{"compound": "NH2* on Mo(110) at an EtCp precoverage of 2.3 nm⁻²", "system": "in-plane cell area 1.75 nm²", "method": "rev-vdW-DF2", "remark": "this method missed its lab check on clean surfaces; the clean surface's cell may differ in width", "shift in adsorption energy vs. the clean surface (positive if weaker) [eV]": 0.30}
{"compound": "amorphous oxide with a metal composition of In:Ga:Zn = 1:3:6", "system": "Zn atom (bonded to 4 O; 3.16 Å from the defect) at an O vacancy with one H 2.5 Å away (charge -1; as H on metal; the missing O was bonded to 1 Ga and 2 Zn; the metals nearest to the vacant site are Zn at 1.3 Å, Ga at 1.7 Å, Ga at 2.8 Å, Zn at 2.9 Å and Zn at 3.4 Å)", "method": "HSE06 on r²SCAN geometries", "remark": "such values missed their lab check; a learned potential made the glass; metals trap two of the electrons, and in HSE06 such forms are almost never as stable as charge +1", "nuclear quadrupole coupling constant C_Q of ⁶⁷Zn [MHz]": -20.4}